| Formula | Symmetry | System | Theory | Remark | Result |
|---|---|---|---|---|---|
| hydroxyl-covered hexagonal La$_2$O$_3$(0001) bearing 10.0 OH groups per square nanometer | - | surface O atom (bonded to 2 H and 2 La; donating an H bond to O; 0.2 Å above the adsorbate-free surface's top heavy atom) beside reacted B2H6 (rearranged), θ = 0.83 nm⁻² | r²SCAN on r²SCAN+rVV10 geometries | one of several forms of this termination; the surface is metastable, as it has a lower form; other products may be lower | ground-state partial charge on O from Bader analysis -1.37 e |
| 4H-SiC(0001), with one OH on each top Si atom | - | band of the Si-O stretch of OH bonded to Hf and Si (2 modes per cell) at the reacting site after the step O-H* + HfCl4 → O-HfCl3* + HCl, 1.0 nm² cell | r²SCAN+rVV10 | an idealized termination; the product may have lower forms | bond length averaged over the stretching bonds 1.698 Å; Cartesian interatomic force constant along the bond 17.0 eV/Å² |
| amorphous SrTiO3 | - | reaction Sr-O + NH3 → Sr-NH2 + H-O of one molecule with one Sr-O bond, at one 2.41 Å bond picked for a low transition state, with the attacked Sr bonded to 7 O, and the leaving O to 2 Ti and 1 Sr at angles of 106° and 159° to the bond, at the transition state | r²SCAN+rVV10 | a learned potential made the glass; other bonds change too; the attacked bond doesn't fully break | Bader charge on the attacked Sr atom 1.65 e; leaving O Bader charge -1.36 e; AIM charge on the nitrogen atom from the reactant molecule -1.39 e; net atomic charge of the transferred H from Bader analysis 0.60 e |
| reactant complex (RC) of Ti(N(CH$_3$)$_2$)4 + H$_2$O$_2$ → Ti(N(CH$_3$)$_2$)3(OOH) + HN(CH$_3$)$_2$, a gas-phase protolysis | - | singlet state | ωB97M-V//ωB97X-D3(BJ) | not checked against measurements | enthalpy at 298 K with respect to the infinitely separated reactants -34.4 kJ mol⁻¹ |
| the reaction Mo(CH3C(CH2)(CH3)N)((CH3)3CN)(N(CH3)2)2* → Mo((CH3)3CN)(N(CH3)2)2* + CH3C(CH2)(CH3)N* on Si-terminated Mo5Si3(110) | - | - | optB88-vdW//rev-vdW-DF2 | this method puts whole depositions too far uphill | ΔE$_{rxn}$ (species adsorbed separately) -1.23 eV |
| gas-phase dissociative ionization e⁻ + SbH2(NHtBu) → SbH2 + NHtBu⁺ (rearranged) + 2 e⁻ | - | - | r²SCAN-D4//ωB97X-D3(BJ) | not checked against measurements | thermodynamic energy threshold E$_{thr}$ at 0 K 7.14 eV |
| Ti$_2$CN | I4$_1$/amd, #141 | interstitial Pd (Pd$_\text{i}$) diffusion, alloy with ordered site occupancies | PBEsol on r²SCAN geometries | not checked against measurements | diffusion barrier along [100] 2.26 eV; barrier to long-range 3D migration 2.56 eV; solution energy at the highest saddle point, relative to bulk Pd 9.92 eV; energy of the true interstitial relative to the lowest-energy configuration, in which it occupies a host site 1.70 eV; E$_m$ for the direct interstitial mechanism, solute never residing on a host site 0.55 eV |
| Au diffusion along the Σ11 (113)[1-10] symmetric tilt grain boundary in fcc Ir | - | - | GGA-PBEsol | the same calculation in r2SCAN missed its lab check | energy of substitutional Au relative to the lowest-energy Au configuration there 0.00 eV; energy of the Au–vacancy complex on Ir sites above the most stable Au configuration there 1.25 eV |